Computed values

formula, case, functional, "distance from the Cu atom to its nearest neighbour, N (charge +1) [Å]", displacement of the Cu atom from the lattice site (charge +1) [Å], "distance from the Cu atom to its nearest neighbour, N (charge 0) [Å]", displacement of the Cu atom from the lattice site (charge 0) [Å], "distance from the Cu atom to its nearest neighbour, N (charge -1) [Å]", displacement of the Cu atom from the lattice site (charge -1) [Å]
c-BN, substitutional Cu on the B site, HSE06 hybrid DFT, 1.79, 0.01, 1.78, 0.07, 1.79, 0.01